Formula; Symmetry; Functional; Result
RhNi₁₄V; No. 38; DFT-r2SCAN; "magnetisation 0.57 T; spin polarisation at Fermi level -67 %"
RuSr₂LiO₆; No. 14; DFT-r2SCAN; "magnetisation 0.098 T; spin polarisation at Fermi level 99 %"
Pb2Cu7(AsO4)6; P-1; r2SCAN+U; magnetisation 0.024 T
RuPu₃Cs₂O₁₂; No. 2; r2SCAN+U; magnetisation 0.36 T